DFT results

With GGA-PBEsol, we obtain for B₃PAsSb (P3m1) a formation energy of 0.08 eV atom⁻¹. Calculations on AgAl (P4/mmm) with HSE (remark: doubtful: it includes the strain energy of another functional's geometry) yield a formation energy of 0.01 eV atom⁻¹. Calculations on Sr₂HgAs₂ (Cmc2₁) with r2SCAN+D4+SOC (remark: doubtful: it includes the strain energy of another functional's geometry) yield a formation energy of -1.08 eV atom⁻¹. Calculations on LaIrNi (P-6m2) with BLYP yield a formation energy of -0.75 eV atom⁻¹. With PBEsol+D3(BJ), we obtain for Cu2HgPbTe4 (I-42m) (remark: doubtful: it includes the strain energy of another functional's geometry) a formation energy of 0.05 eV atom⁻¹. Calculations on Hf₂V₂N₃ (Imm2) with GGA-PBEsol yield a formation energy of -1.30 eV atom⁻¹. Calculations on InAgSe₂ (P2/m) with vdW-DF2 (remark: doubtful: it includes the strain energy of another functional's geometry) yield a formation energy of -0.24 eV atom⁻¹. When InAgSe2 (I-42d) is measured, the formation enthalpy is -241.8 kJ/mol. With RPA@r2SCAN, we obtain for KLiS (P-6m2) a formation energy of -1.43 eV atom⁻¹. With r²SCAN, we obtain for Ga3AlBAs5 (R3m) a formation energy of -0.29 eV atom⁻¹. With optPBE-vdW, we obtain for BaPdIn₂ (Cmcm) a formation energy of -0.57 eV atom⁻¹. Calculations on Sn₂Pb₃S₃Se₂ (R-3m) with TM yield a formation energy of -0.53 eV atom⁻¹. With HSE, we obtain for ordered Mg₀.₈Zn₀.₂S (I4/m) a formation energy of -1.37 eV atom⁻¹. Calculations on Hf3ZrTa4N4 (I4mm) with PET-OMat-S (machine-learned potential) yield a formation energy of -1.17 eV atom⁻¹. Calculations on monocalcium aluminate (CaAl₂O₄) (P2₁/m) with r²SCAN yield a formation energy of -3.33 eV atom⁻¹. Experimentally, CaAl2O4 (amorphous) has a formation enthalpy of -545 kcal/mol (298 K, glass). With r²SCAN, we obtain for BaZnPt₂O₆ (Amm2) a formation energy of -1.20 eV atom⁻¹. Calculations on TaNi₄ (I4/m) with MACE-MPA-0 (machine-learned potential) yield a formation energy of -0.27 eV atom⁻¹.